Simulation summary

With HISS, we obtain for interstitial oxygen near the interface between amorphous HfO2 and the underlying amorphous SiO2 (z = 4.0 Å into a-SiO2 (z = 0 at interface 1), nearest bonded atoms 2 O at q = +2 and 3 Hf at q = -2) (remark: one site in one model; its depth differs with its charge; the same calculation in HSE06 missed its lab check) a thermodynamic transition level ε(+2/+1) relative to the valence band maximum of amorphous HfO2 of 1.12 eV.
With HISS, we obtain for an O vacancy with added H near the interface of amorphous HfO2 on amorphous Al2O3 (0.1 Å into the amorphous Al2O3 from interface 1) (remark: one site in one model; a metastable level in HSE06; the glass itself may hold the carrier; the passivant doesn't stay bonded at the defect; the defect moves or rebonds away from this site; a nearby site is lower; a lower state of another sort isn't counted; includes a wider rearrangement of the stack; its depth differs with its charge; the same calculation in HSE06 missed its lab check) a thermodynamic transition level ε(+3/+2) relative to the valence band maximum of amorphous HfO2 of 6.19 eV.